Computed values

At the r2SCAN0 level, a neutral O vacancy (site 3 of 5) in SrPb3Ti4O12 (Amm2) (40-atom cell) shows a theoretical E_LUMO − E_HOMO of 2.031 eV. According to vdW-DF-cx, iridium at the silver position in chalcopyrite silver indium diselenide (I4̄2d) (site fraction 1/8) (remark: doubtful: the moment doesn't fit the electron count, so bands are partly filled on this k-mesh) has a theoretical E_LUMO − E_HOMO of 0.000 eV. According to r2SCAN+rVV10, Ga₅InN₂As₄ (Pm) has a theoretical E_LUMO − E_HOMO of 0.000 eV. At the r2SCAN0 level, boron at the germanium position in rutile germania (P4₂/mnm) (6.25% B substitution) shows a theoretical E_LUMO − E_HOMO of 3.143 eV, a cell spin magnetic moment of 1 μ_B and a max. atomic spin moment ms of 0.821 μ_B. At the optB88-vdW level, Pd2Te2SeS (P21) shows a theoretical E_LUMO − E_HOMO of 0.000 eV. At the PBE0-1/3 level, lead at the aluminum position in AlZn₂CuS₄ (I4̄2m) (site fraction 1/5) shows a theoretical E_LUMO − E_HOMO of 1.777 eV, a cell spin magnetic moment of 1 μ_B and a max. atomic spin moment ms of 0.140 μ_B. At the HSE06 level, copper at the cadmium position in CdMg₃O₄ (Pmn2₁) (site fraction 1/4) shows a theoretical E_LUMO − E_HOMO of 3.307 eV, a cell spin magnetic moment of 1 μ_B and a max. atomic spin moment ms of 0.783 μ_B. According to DD-r2SCANH, aluminum at the germanium position (next to 1 S) in Ge₂STe (Pmc2₁) (site fraction 1/16) (remark: doubtful: the step to a band edge, which was taken from another method's bands, may not hold here) has a theoretical E_LUMO − E_HOMO of 0.000 eV. According to PBEsol, a neutral zinc antisite on the germanium site in ZnRb₂Ge (Cmcm) (32-atom simulation cell) has a theoretical E_LUMO − E_HOMO of 0.000 eV. At the PBEsol level, silicon at the phosphorus position (site 2 of 3) in Ga₇N₄P₃ (R3m) (16.7% Si substitution) shows a theoretical E_LUMO − E_HOMO of 0.000 eV. At the r2SCAN level, antimony at the indium position in TlSe-type GaInTe₂ (I4/mcm) (site fraction 1/8) shows a theoretical E_LUMO − E_HOMO of 0.000 eV. At the TPSS level, Ag substituting for Pd in PdP2 (Pa-3) (25% Ag) shows a theoretical E_LUMO − E_HOMO of 0.000 eV. At the PBEsol level, Al₂Ga₆NP₇ (R3m) (remark: doubtful: it relaxed to a cell whose proportions differ from the given one's by over 8%) shows a theoretical E_LUMO − E_HOMO of 0.000 eV. According to HSE06, a neutral selenium antisite on the antimony site (site 3 of 4) in a sheet of Bi₂Sb₄SeTe₈ (30-atom simulation cell) has a theoretical E_LUMO − E_HOMO of 0.000 eV. According to r2SCAN, arsenic at the phosphorus position (site 2 of 3) in Al₄InN₂P₃ (R3m) (4.76% As substitution) has a theoretical E_LUMO − E_HOMO of 0.105 eV. At the HSE06 level, Ir substituting for Sn in Ca2SnO4 (Pbam) (1 in 4) shows a theoretical E_LUMO − E_HOMO of 1.826 eV, a cell spin magnetic moment of 1 μ_B and a max. atomic spin moment ms of 0.602 μ_B.